First-principles data

Within r2SCAN+rVV10, the reaction [CH3O3S]* + HfCl4 → Cl* + [CH3O3S]HfCl3 at a full inhibitor layer of methanesulfonic acid (bound by MeSO3H + OH* → CH3SO3* + H2O; 3.4 per nm²) on a-SiO2 slab with 4.1 surface OH per nm² (cell footprint 1.45 nm²) (remark: one patch of a glass that a learned potential made; the slab has a lower form) is found to have a length of the reacting Hf–O bond in the transition-state structure of 2.75 Å, a length of the reacting Cl–Si bond in the transition-state structure of 2.24 Å, a length of the reacting Hf–Cl bond in the transition-state structure of 2.67 Å and a length of the reacting O–Si bond in the transition-state structure of 1.94 Å.

The reaction HfCl4 → HfCl3* + Cl* at a full inhibitor layer of (dimethylamino)trimethylsilane (bound by SiMe3(NMe2) + H* → SiC3H9* + C2H7N; 2.5 per nm²), less one molecule per cell, on a-HfO2 slab with 6.7 surface OH per nm² (cell footprint 1.19 nm²) was studied in r2SCAN+rVV10 (remark: an unconfirmed saddle; one patch of a glass that a learned potential made), where its shorter of the two Hf-O distances involved in the reaction at the transition state equals 2.10 Å, its longer of the two Hf-O distances involved in the reaction at the transition state equals 3.30 Å, its shorter of the two Cl-Hf distances involved in the reaction at the transition state equals 2.42 Å and its longer of the two Cl-Hf distances involved in the reaction at the transition state equals 3.09 Å.